{"compound": "wurtzite gallium nitride", "system": "germanium–calcium defect pair (Ge_Ga–Ca_Ga), charge +1, spin 1/2, about C1 symmetry, nucleus: Ga with 4 N at 1.92 to 1.96 Å, 1.96 Å from the atom with the most spin, the higher in isotropic coupling's size of 2 such", "method": "hybrid DFT (HSE06)", "⁶⁹Ga quadrupole coupling constant [MHz]": 20.8, "quadrupolar asymmetry parameter ηQ": 0.46, "N↑ − N↓ in the atom's Voronoi cell [electrons]": -0.008, "s-projected spin magnetization within the atom's PAW sphere [electrons]": -0.006, "net p-electron spin within the atom's projector augmented-wave sphere [electrons]": -0.012, "atomic d spin population ρd (PAW sphere) [electrons]": 0.008}
{"compound": "β-gallium oxide", "system": "chlorine–calcium defect pair (Cl_O–Ca_Ga), charge +2, spin 1, on the Ga site with 4 O at a mean 1.84 Å and the O site with 3 Ga at a mean 1.91 Å, about C1 symmetry, nucleus: Ga with 6 O at 1.88 to 2.07 Å, 3.89 Å from the atom with the most spin", "method": "hybrid DFT (HSE06)", "⁶⁹Ga quadrupole coupling constant [MHz]": -28.1, "quadrupolar asymmetry parameter ηQ": 0.77, "N↑ − N↓ in the atom's Voronoi cell [electrons]": -0.011, "s-projected spin magnetization within the atom's PAW sphere [electrons]": -0.006, "net p-electron spin within the atom's projector augmented-wave sphere [electrons]": -0.009}
{"compound": "rutile GeO2", "space_group": "P42/mnm", "system": "Ga on Ge's site next to a vacancy of O, charge 0, spin 1/2, about Cs symmetry, nucleus: Ga with 5 O at 1.86 to 1.95 Å, part of the defect, 2.95 Å from the atom with the most spin", "method": "PBEsol on HSE06 geometries", "remark": "this charge is never the stable one", "⁶⁹Ga quadrupole coupling constant [MHz]": 24.2, "N↑ − N↓ in the atom's Voronoi cell [electrons]": 0.072}
{"compound": "ordered Hf₀.₅Zr₀.₅O₂", "space_group": "Pc", "system": "gallium–gallium defect pair (Ga_Hf–Ga_Hf), polar orthorhombic phase, Hf and Zr in alternate (001) planes, charge -1, spin 1/2, about C1 symmetry, nucleus: Ga with 6 O at 1.90 to 2.16 Å, part of the defect, 1.9 Å from the atom with the most spin", "method": "PBEsol on HSE06 geometries", "remark": "this charge is never the stable one", "⁶⁹Ga quadrupole coupling constant [MHz]": -20.1, "N↑ − N↓ in the atom's Voronoi cell [electrons]": -0.007}
{"compound": "rutile tin dioxide", "system": "vacancy–gallium defect pair (V_O–Ga_Sn), charge +2, spin 1/2, about Cs symmetry, nucleus: Ga with 5 O at 1.84 to 2.19 Å, part of the defect, 2.19 Å from the atom with the most spin", "method": "r²SCAN on HSE06 geometries", "⁶⁹Ga quadrupole coupling constant [MHz]": 36.0, "N↑ − N↓ in the atom's Voronoi cell [electrons]": -0.009}
{"compound": "wurtzite AlN", "space_group": "P63mc", "system": "Ga on Al's site next to a vacancy of Al, charge 0, spin 3/2, about Cs symmetry, nucleus: Ga with 4 N at 1.92 to 1.95 Å, part of the defect, 3.75 Å from the atom with the most spin", "method": "hybrid DFT (HSE06)", "⁶⁹Ga quadrupole coupling constant [MHz]": -7.86, "quadrupolar asymmetry parameter ηQ": 0.52, "N↑ − N↓ in the atom's Voronoi cell [electrons]": -0.002, "s-projected spin magnetization within the atom's PAW sphere [electrons]": -0.004, "net p-electron spin within the atom's projector augmented-wave sphere [electrons]": -0.007, "atomic d spin population ρd (PAW sphere) [electrons]": 0.009}
{"compound": "InGaZnO4", "space_group": "P2/m", "system": "Ga on Zn's site next to Li on Zn's site, Ga and Zn ordered in rows, charge +1, spin 1/2, about C1 symmetry, nucleus: Ga with 4 O at 1.83 to 1.88 Å, 2.65 Å from the atom with the most spin", "method": "DD-PBE0 on HSE06 geometries", "⁶⁹Ga quadrupole coupling constant [MHz]": -8.86, "N↑ − N↓ in the atom's Voronoi cell [electrons]": -0.004}
{"compound": "B1 magnesium oxide", "system": "scandium–gallium defect pair (Sc_Mg–Ga_Mg), charge +1, spin 1/2, about C2v symmetry, nucleus: Ga with 4 O at 2.02 to 2.17 Å, part of the defect and with the most spin", "method": "hybrid DFT (HSE06)", "remark": "this charge is never the stable one", "⁶⁹Ga quadrupole coupling constant [MHz]": -9.12, "quadrupolar asymmetry parameter ηQ": 0.51, "N↑ − N↓ in the atom's Voronoi cell [electrons]": 0.408, "s-projected spin magnetization within the atom's PAW sphere [electrons]": 0.366, "net p-electron spin within the atom's projector augmented-wave sphere [electrons]": 0.039, "atomic d spin population ρd (PAW sphere) [electrons]": -0.003}